Calculated properties

Formula & Case & Functional & Remark & Result \\
\hline
bare Mo(110) & surface Mo atom (bonded to 10 Mo, and to Cl of the adsorbate; level with the adsorbate-free surface's top heavy atom) beside intact adsorbed HfCl4, coverage 0.89 per nm² & r²SCAN on r²SCAN+rVV10 geometries & - & atoms-in-molecules (AIM) charge on Mo in the ground state 0.08 e; Bader charge of Mo with the core hole (hole charge included) -0.35 e \\
diamond cubic Si & complex formed by substitutional zinc and substitutional germanium, charge 0, spin 1, about Cs symmetry, nucleus: Si with 3 Si at 2.35 to 2.36 Å and 1 Ge at 2.40 Å, 2.4 Å from the atom with the most spin, mean of 2 alike & DFT-HSE06 & the ground state is unsure; the isotropic part lacks core polarization & ²⁹Si isotropic hyperfine coupling constant -1.34 MHz; anisotropic HF interaction constant b for ²⁹Si (defined by A∥ = a + 2b) -2.70 MHz \\
a-InGaZnO$_4$ obtained at a quenching rate of 270 K ps⁻¹ & O atom (neighbours Ga at 1.85 Å (which has 4 O), Ga at 1.96 Å (4 O), Zn at 2.00 Å (4 O); 2.29 Å from the defect) at an O vacancy (charge +2; the missing O was bonded to 1 In, 1 Ga and 1 Zn; nearest metals In at 1.9 Å, Zn at 2.0 Å, Ga at 2.5 Å, Ga at 3.1 Å and Ga at 3.3 Å), broadening width 1 eV, energies corrected to reproduce the experimental peak in ZnO & r²SCAN with half a core hole & not checked against measurements; a learned potential made the glass & X-ray absorption cross-section σ at O K-edge peak 1 of 4 1.45 Mb; maximum cross-section σ$_{max}$ of O K-edge absorption peak 2 of 4 1.07 Mb; photoabsorption cross-section σ at the 3rd of 4 O K-edge peaks 0.60 Mb; cross section at the 4th of 4 maxima in the O K-edge XANES 0.50 Mb \\
organosilicate glass (SiCOH) with CH2 as a quarter of its bridges (modelled as Si32C16O48H32) & reaction Si-C + NH3 → Si-NH2 + H-C of one molecule with one Si-C bond, at one 1.84 Å bond picked for a low product, with the attacked Si bonded to 3 O and 1 C, and the leaving C to 2 H and 2 Si at angles of 106°, 111° and 117° to the bond & r²SCAN+rVV10 & barely checked against measurements; the glass is a bond-switching model; probably about 0.2 eV too low, to judge by coupled cluster on molecules & transition-state energy relative to the gas-phase molecule and pristine glass 1.90 eV; activation barrier ΔE‡ referenced to the molecule's most stable precursor state at the bond 2.35 eV \\